DFT results

Mg4PtSi2 (R-3m), (11-20) surface, 11.0 Å film
functional: MVS
density of electronic states g(E) within roughly 0.2 eV on either side of the Fermi level: 0.398 states/eV per atom

Sm-type lithium, (0001) slab, 22.3 Å film
functional: r2SCAN meta-GGA
density of electronic states g(E) within roughly 0.2 eV on either side of the Fermi level: 0.476 states/eV per atom

ZrAgAl (#107), (100) slab, 10.6 Å film
functional: r2SCAN meta-GGA
density of electronic states g(E) within roughly 0.2 eV on either side of the Fermi level: 0.703 states/eV per atom

BaPdInSn2 (#107), (100) slab, 7.3 Å film
functional: HISS
remark: doubtful
density of electronic states g(E) within roughly 0.2 eV on either side of the Fermi level: 0.392 states/eV per atom

Mo3VSe7Te (#8), 2D sheet, 1 layer
functional: HSE06+D3(BJ)
density of electronic states g(E) within roughly 0.2 eV on either side of the Fermi level: 0.412 states/eV per atom

AuCuSi (F-43m)
functional: vdW-DF3-opt1
density of electronic states g(E) within roughly 0.2 eV on either side of the Fermi level: 0.361 states/eV per atom
average band velocity magnitude at EF: 11.21 10⁵ m/s
VRH shear modulus G: 27.75 GPa
Young's modulus (Voigt–Reuss–Hill average): 77.81 GPa
C11: 160.4 GPa
C12: 118.0 GPa

Sm2Mo2C3 (C2/m)
functional: r2SCAN meta-GGA
density of electronic states g(E) within roughly 0.2 eV on either side of the Fermi level: 0.883 states/eV per atom
spin polarization ratio near the Fermi energy: 56.63 %
maximum local spin moment: 5.188 μ_B

Tc2P3 (#12)
functional: r2SCAN+SOC
density of electronic states g(E) within roughly 0.2 eV on either side of the Fermi level: 0.261 states/eV per atom

SrMg2In6 (#71)
functional: WC
density of electronic states g(E) within roughly 0.2 eV on either side of the Fermi level: 0.348 states/eV per atom

La3CoAl3Si2 (#189), (10-10) slab, 6.1 Å film
functional: HSE06 hybrid DFT
density of electronic states g(E) within roughly 0.2 eV on either side of the Fermi level: 0.537 states/eV per atom

aluminum diboride (#191), (10-11) slab, 10.2 Å film
functional: SCAN+rVV10
density of electronic states g(E) within roughly 0.2 eV on either side of the Fermi level: 0.087 states/eV per atom

ThCr2Si2-type GdIr2Si2, (100) slab, 6.1 Å film
functional: DFT (PBEsol)
remark: not the ground state
density of electronic states g(E) within roughly 0.2 eV on either side of the Fermi level: 0.628 states/eV per atom
spin polarization ratio near the Fermi energy: -9.74 %
maximum local spin moment: 7.004 μ_B

Ca5AuZn4 (#123), (110) slab, 5.1 Å film
functional: r2SCAN+D3(BJ)-ATM
density of electronic states g(E) within roughly 0.2 eV on either side of the Fermi level: 0.587 states/eV per atom

MgPtCuIn (#216), (110) slab, 9.0 Å film
functional: r2SCAN+SOC
remark: doubtful
density of electronic states g(E) within roughly 0.2 eV on either side of the Fermi level: 0.276 states/eV per atom

CoCuIn3 (#156), (11-20) slab, 4.4 Å film
functional: r2SCAN meta-GGA
remark: doubtful
density of electronic states g(E) within roughly 0.2 eV on either side of the Fermi level: 0.712 states/eV per atom

PdNi2InSb (#156), (11-20) slab, 6.3 Å film
functional: r2SCAN meta-GGA
density of electronic states g(E) within roughly 0.2 eV on either side of the Fermi level: 0.636 states/eV per atom

Fe4Pd4Ni (#139), (110) slab, 11.4 Å film
functional: r2SCAN meta-GGA
density of electronic states g(E) within roughly 0.2 eV on either side of the Fermi level: 0.680 states/eV per atom
spin polarization ratio near the Fermi energy: -64.69 %
maximum local spin moment: 3.294 μ_B

LaSc2Ga4 (#71)
functional: WC
density of electronic states g(E) within roughly 0.2 eV on either side of the Fermi level: 0.630 states/eV per atom

VCoSi (#62), (001) slab, 13.5 Å film
functional: r2SCAN meta-GGA
density of electronic states g(E) within roughly 0.2 eV on either side of the Fermi level: 0.813 states/eV per atom

CaY3Bi4 (#13), (010) slab, 8.8 Å film
functional: r2SCAN+SOC
density of electronic states g(E) within roughly 0.2 eV on either side of the Fermi level: 0.379 states/eV per atom

Cu5Zn2Al (#139), (100) slab, 3.7 Å film
functional: HSE12s
remark: doubtful
density of electronic states g(E) within roughly 0.2 eV on either side of the Fermi level: 0.227 states/eV per atom

PdBr3 (#12)
functional: TASK
density of electronic states g(E) within roughly 0.2 eV on either side of the Fermi level: 0.980 states/eV per atom

Ti6Bi2N (#164), (0001) slab, 14.4 Å film
functional: DFT (PBEsol)
density of electronic states g(E) within roughly 0.2 eV on either side of the Fermi level: 1.236 states/eV per atom

Mg2AuAg (#225)
functional: DFT-LDA
density of electronic states g(E) within roughly 0.2 eV on either side of the Fermi level: 0.268 states/eV per atom
average band velocity magnitude at EF: 12.96 10⁵ m/s

Hf2WSi2 (#127)
functional: optPBE-vdW
density of electronic states g(E) within roughly 0.2 eV on either side of the Fermi level: 0.296 states/eV per atom

Hf2NiGe2 (#12), (010) slab, 7.8 Å film
functional: GAM
density of electronic states g(E) within roughly 0.2 eV on either side of the Fermi level: 0.771 states/eV per atom

PdAu4In, (100) film, about 9 Å thick (on the ordered crystal's own axes)
functional: r2SCAN meta-GGA
remark: doubtful
density of electronic states g(E) within roughly 0.2 eV on either side of the Fermi level: 0.484 states/eV per atom

MnFeAs (#189), (10-10) slab, 21.4 Å film
functional: r2SCAN+rVV10
density of electronic states g(E) within roughly 0.2 eV on either side of the Fermi level: 0.369 states/eV per atom
spin polarization ratio near the Fermi energy: 33.43 %
maximum local spin moment: 3.753 μ_B

AgAl3 (#129), (110) slab, 4.1 Å film
functional: r2SCAN+SOC
density of electronic states g(E) within roughly 0.2 eV on either side of the Fermi level: 0.441 states/eV per atom

Ti4Ru5Al (#123)
functional: HSE06 hybrid DFT
density of electronic states g(E) within roughly 0.2 eV on either side of the Fermi level: 0.180 states/eV per atom

MgLa2Zn (#123), (110) slab, 5.3 Å film
functional: r2SCAN meta-GGA
density of electronic states g(E) within roughly 0.2 eV on either side of the Fermi level: 0.846 states/eV per atom

Hf2Rh2In (#127), (100) slab, 11.3 Å film
functional: DFT (PBEsol)
remark: doubtful
density of electronic states g(E) within roughly 0.2 eV on either side of the Fermi level: 0.500 states/eV per atom